Computed values

hafnon (hafnium silicate), silicon-site vacancy, charge 0, spin 1, about C1 symmetry, nucleus: Hf with 8 O at 2.01 to 2.39 Å, 3.32 Å from the atom with the most spin by r2SCAN on HSE06 geometries (remark: a lower, rearranged state exists; the state is in doubt; the isotropic part lacks core polarization) → isotropic ¹⁷⁷Hf hyperfine coupling a 5.40 MHz, axial ¹⁷⁷Hf hyperfine coupling b (A∥ = a + 2b) 1.45 MHz
monoclinic hafnium oxide, iron interstitial defect, charge +2, spin 2, about Ci symmetry, nucleus: Hf with 7 O at 2.04 to 2.24 Å and 1 Fe at 2.54 Å, 2.54 Å from the atom with the most spin, mean of 2 alike by DD-PBE0 on HSE06 geometries (remark: hardly checked against measurements for such a metal; the isotropic part lacks core polarization) → isotropic ¹⁷⁷Hf hyperfine coupling a -4.02 MHz, axial ¹⁷⁷Hf hyperfine coupling b (A∥ = a + 2b) -0.24 MHz